Computed values

SiOCH, modeled as methylated amorphous SiO2 with 2.8 Si-CH3 and 1.4 OH per nm², RuO4 adsorbed on a full inhibitor layer of (dimethylamino)trimethylsilane (bound by SiMe3(NMe2) + H* → SiC3H9* + C2H7N; 0.7 per nm²), 1.45 nm² cell; transition-state theory on ωB97M-V//r2SCAN+rVV10 (remark: not checked against measurements; one patch of a glass that a learned potential made; the slab may have a lower form; with estimated vibrations); Arrhenius activation energy E_a,des for desorption of the intact molecule, T = 250 °C 0.47 eV; log10 of the rate constant for non-dissociative desorption in s⁻¹ at 150 °C 9.8; log10 of the rate constant for non-dissociative desorption in s⁻¹ at 250 °C 10.9; log10 of the rate constant for non-dissociative desorption in s⁻¹ at 350 °C 11.6
W (110), bare, bis(ethylbenzene)molybdenum adsorbed on a full inhibitor layer of pyridine (bound by pyridine → C5H4N* + ½ H2; 4.7 per nm²), less one molecule per cell,, 1.48 nm² cell; transition-state theory on optB88-vdW//r2SCAN+rVV10 (remark: not checked against measurements; a structure isn't fully relaxed; with estimated vibrations); Arrhenius activation energy E_a,des for desorption of the intact molecule, T = 250 °C 1.17 eV; log10 of the rate constant for non-dissociative desorption in s⁻¹ at 150 °C 4.5; log10 of the rate constant for non-dissociative desorption in s⁻¹ at 250 °C 7.2; log10 of the rate constant for non-dissociative desorption in s⁻¹ at 350 °C 9.0
Ru (0001), bare, HfI4 adsorbed on a full inhibitor layer of acetylacetone (enol) (bound by Hacac → C5H7O2* + ½ H2; 2.5 per nm²), less one molecule per cell,, 1.57 nm² cell; transition-state theory on optB88-vdW//r2SCAN+rVV10 (remark: not checked against measurements; with estimated vibrations); Arrhenius activation energy E_a,des for desorption of the intact molecule, T = 250 °C 1.83 eV; log10 of the rate constant for non-dissociative desorption in s⁻¹ at 150 °C -3.3; log10 of the rate constant for non-dissociative desorption in s⁻¹ at 250 °C 0.9; log10 of the rate constant for non-dissociative desorption in s⁻¹ at 350 °C 3.7
a-Si3N4 with 4.3 NH2/nm² and 4.3 NH/nm², tetrakis(dimethylamido)hafnium adsorbed on a full inhibitor layer of 1,2,4-triazole (bound by triazole + NH2* → C2H2N3* + NH3; 3.4 per nm²), less one molecule per cell,, 1.16 nm² cell; transition-state theory on HSE06-D3(BJ)//r2SCAN+rVV10 (remark: not checked against measurements; one patch of a glass that a learned potential made; the slab has a lower form; with estimated vibrations); Arrhenius activation energy E_a,des for desorption of the intact molecule, T = 250 °C 1.10 eV; log10 of the rate constant for non-dissociative desorption in s⁻¹ at 150 °C 9.3; log10 of the rate constant for non-dissociative desorption in s⁻¹ at 250 °C 11.8
pristine amorphous Al2O3, bis(ethylcyclopentadienyl)ruthenium adsorbed on a full inhibitor layer of (dimethylamino)trimethylsilane (bound by SiMe3(NMe2) → SiC4H12N* + CH3*; 0.9 per nm²), 1.11 nm² cell; transition-state theory on ωB97M-V//r2SCAN+rVV10 (remark: not checked against measurements; one patch of a glass that a learned potential made; with estimated vibrations); Arrhenius activation energy E_a,des for desorption of the intact molecule, T = 250 °C 1.28 eV; log10 of the rate constant for non-dissociative desorption in s⁻¹ at 150 °C 3.0; log10 of the rate constant for non-dissociative desorption in s⁻¹ at 250 °C 5.9; log10 of the rate constant for non-dissociative desorption in s⁻¹ at 350 °C 7.9
clean (001) surface of C54-type TiSi2, HfI4 adsorbed, 1.57 nm² cell; transition-state theory on rev-vdW-DF2//r2SCAN+rVV10 (remark: not checked against measurements; the slab has a lower form); Arrhenius activation energy E_a,des for desorption of the intact molecule, T = 250 °C 4.50 eV; log10 of the rate constant for non-dissociative desorption in s⁻¹ at 150 °C -34.9; log10 of the rate constant for non-dissociative desorption in s⁻¹ at 250 °C -24.6; log10 of the rate constant for non-dissociative desorption in s⁻¹ at 350 °C -17.7; log10 of the rate constant for non-dissociative desorption in s⁻¹ at 450 °C -12.7
hydroxylated m-ZrO2(-111) surface (4.5 bridging OH/nm²), tetrakis(dimethylamido)hafnium adsorbed on a full inhibitor layer of butanethiol (bound by BuSH + OH* → C4H9S* + H2O; 3.0 per nm²), 1.33 nm² cell; transition-state theory on r2SCAN+rVV10 (remark: not checked against measurements; with estimated vibrations); Arrhenius activation energy E_a,des for desorption of the intact molecule, T = 250 °C 0.89 eV; log10 of the attempt frequency for molecular desorption in s⁻¹ at 250 °C 19.1; log10 of the rate constant for non-dissociative desorption in s⁻¹ at 150 °C 8.4; log10 of the rate constant for non-dissociative desorption in s⁻¹ at 250 °C 10.5; log10 of the rate constant for non-dissociative desorption in s⁻¹ at 350 °C 11.9
Pt (111), bare, tetrakis(dimethylamido)hafnium adsorbed on a full inhibitor layer of ethanol (bound by EtOH → C2H5O* + ½ H2; 4.2 per nm²), less one molecule per cell,, 1.67 nm² cell; transition-state theory on r2SCAN+rVV10 (remark: not checked against measurements; with estimated vibrations); Arrhenius activation energy E_a,des for desorption of the intact molecule, T = 250 °C 1.58 eV; log10 of the attempt frequency for molecular desorption in s⁻¹ at 250 °C 23.0; log10 of the rate constant for non-dissociative desorption in s⁻¹ at 150 °C 4.1; log10 of the rate constant for non-dissociative desorption in s⁻¹ at 250 °C 7.7; log10 of the rate constant for non-dissociative desorption in s⁻¹ at 350 °C 10.2
amorphous HfO2 with 6.7 OH per nm², (cyclopentadienyl)tris(dimethylamido)hafnium adsorbed on a full inhibitor layer of trichloro(propyl)silane (bound by Si(nPr)Cl3 + H* → SiC3H7Cl2* + HCl; 2.5 per nm²), 1.19 nm² cell; transition-state theory on optB88-vdW//r2SCAN+rVV10 (remark: not checked against measurements; one patch of a glass that a learned potential made; with estimated vibrations); Arrhenius activation energy E_a,des for desorption of the intact molecule, T = 250 °C 0.97 eV; log10 of the rate constant for non-dissociative desorption in s⁻¹ at 150 °C 7.6; log10 of the rate constant for non-dissociative desorption in s⁻¹ at 250 °C 9.8; log10 of the rate constant for non-dissociative desorption in s⁻¹ at 350 °C 11.3
bare TiN(100), MoOF4 adsorbed on a full inhibitor layer of butanethiol (bound by BuSH → C4H9S* + ½ H2; 5.6 per nm²), 1.78 nm² cell; transition-state theory on optB88-vdW//r2SCAN+rVV10 (remark: not checked against measurements; its electronic state is in doubt; the adsorbed precursor is ionized, so this holds only at about one per cell; the reference layer relaxed to a lower form; with estimated vibrations); Arrhenius activation energy E_a,des for desorption of the intact molecule, T = 400 °C 0.59 eV; log10 of the rate constant for non-dissociative desorption in s⁻¹ at 250 °C 10.2; log10 of the rate constant for non-dissociative desorption in s⁻¹ at 400 °C 11.5; log10 of the rate constant for non-dissociative desorption in s⁻¹ at 550 °C 12.3
Co (0001), bare, MoO2Cl2 adsorbed on a full inhibitor layer of (dimethylamino)trimethylsilane (bound by SiMe3(NMe2) → SiC5H14N* + ½ H2; 2.0 per nm²), less one molecule per cell,, 1.47 nm² cell; transition-state theory on r2SCAN+rVV10 (remark: not checked against measurements; with estimated vibrations); Arrhenius activation energy E_a,des for desorption of the intact molecule, T = 400 °C 2.71 eV; log10 of the attempt frequency for molecular desorption in s⁻¹ at 400 °C 17.2; log10 of the rate constant for non-dissociative desorption in s⁻¹ at 250 °C -8.9; log10 of the rate constant for non-dissociative desorption in s⁻¹ at 400 °C -3.0; log10 of the rate constant for non-dissociative desorption in s⁻¹ at 550 °C 0.6
bare Mo(110), MoCl5 adsorbed on a full inhibitor layer of butylamine (bound by BuNH2 → C4H10N* + ½ H2; 5.9 per nm²), 1.54 nm² cell; transition-state theory on r2SCAN+rVV10 (remark: not checked against measurements; each molecule is taken to wait as the bound ion; it binds more strongly between the inhibitors; the adsorbed precursor is ionized, so this holds only at about one per cell; with estimated vibrations); Arrhenius activation energy E_a,des for desorption of the intact molecule, T = 400 °C 1.52 eV; log10 of the attempt frequency for molecular desorption in s⁻¹ at 400 °C 16.8; log10 of the rate constant for non-dissociative desorption in s⁻¹ at 250 °C 2.1; log10 of the rate constant for non-dissociative desorption in s⁻¹ at 400 °C 5.4; log10 of the rate constant for non-dissociative desorption in s⁻¹ at 550 °C 7.5